Computed values

formula	system	method	remark	result
vacuum-separated ZrO2 (101) slab containing 8 cation layers and constructed from the monoclinic structure (space group P21/c)	surface loading of 3 H2O for every 42 Å² of each face	r²SCAN+rVV10	this method missed its lab check	surface formation energy (mean of both faces, relative to the crystal and free H2O at 0 K) 0.07 J m-2; mean H2O uptake energy per molecule, relative to the adsorbate-free film (negative if downhill) -1.610 eV
4-cation-layer brookite TiO2(210) slab in vacuum	Miller indices referred to a 9.2 × 5.4 × 5.1 Å cell, 7 H2O adsorbed per 73 Å² surface cell on each side	PBEsol on r²SCAN+rVV10 geometries	the same calculation in r2SCAN+rVV10 missed its lab check	surface formation energy (mean of both faces, relative to the crystal and free H2O at 0 K) -0.68 J m-2; mean H2O uptake energy per molecule, relative to the adsorbate-free film (negative if downhill) -0.957 eV
isolated slab with 8 metal-atom layers built from bulk P42/nmc Hf0.5Zr0.5O2 in the (100) orientation	Miller indices referred to a 3.6 × 3.6 × 5.2 Å cell, alternating Hf and Zr planes, 1 O adsorbed as peroxide per 37 Å² cell on each surface	LDA on r²SCAN+rVV10 geometries	not checked against measurements; it may have no barrier to the lower form; only metastable	surface formation energy (mean of both faces, relative to the crystal and free O2 at 0 K) 1.60 J m-2; E − E_ref (ref.: bulk monoclinic P21/c with isolated O2 at 0 K) 547.2 meV per cation; unsigned vacuum potential jump ΔV_vac between opposite faces 0.03 eV
freestanding HfO2 membrane with (010) faces and 6 cation layers, derived from the polar oIII polymorph (Pca2_1)	polar axis ∥ c, biaxial strain ε = -1.5%, uncapped	LDA on r²SCAN+rVV10 geometries	not checked against measurements; it may have no barrier to the lower form; only metastable	surface formation energy (mean of both faces, relative to the equally strained crystal) 2.39 J m-2; total energy referenced to the zero-strain bulk monoclinic phase (space group P21/c) 683.0 meV per cation; unsigned vacuum potential jump ΔV_vac between opposite faces 0.00 eV
a free-standing (110) film of 4 cation layers cut from rutile (P42/mnm) SnO2	2×1 cell, with 2 HF taken up on each face per 43 Å² cell	r²SCAN+rVV10	not checked against measurements	surface formation energy (mean of both faces, relative to the crystal and free HF at 0 K) -0.12 J m-2; energy with respect to bulk rutile (P42/mnm) and gas-phase HF at 0 K -39.6 meV per cation; mean HF uptake energy per molecule, relative to the adsorbate-free film (negative if downhill) -2.191 eV
unsupported (-201) nanosheet of 6 cation layers taken from the θ polymorph of Al2O3 (C2/m)	planes indexed in a 11.8 × 2.9 × 5.6 Å lattice, (2×1) surface mesh, loading of 4 H2O/41 Å² on each face	r²SCAN+rVV10	this method missed its lab check	surface formation energy (mean of both faces, relative to the crystal and free H2O at 0 K) -0.81 J m-2; mean H2O uptake energy per molecule, relative to the adsorbate-free film (negative if downhill) -1.566 eV